Calculated properties

We ran PBE on neutral Si on the Ge site (Si$_\text{Ge}$) in Pt$_4$GeSi$_3$ (Pmc2$_1$, orthorhombic) (calculated in a cell of 32 atoms) and found that its density of states within about 0.4 eV of the Fermi energy is 0.264 states/eV per atom.